DFT results

- (1 0 0) InAl4Sb5 surface [#82], 9.8 Å thick: HSE06 conduction band minimum below the vacuum level 4.07 eV
- (0 1 0) CdHg4ZnS6 surface [#8], 6.1 Å thick: LDA conduction band minimum below the vacuum level 4.67 eV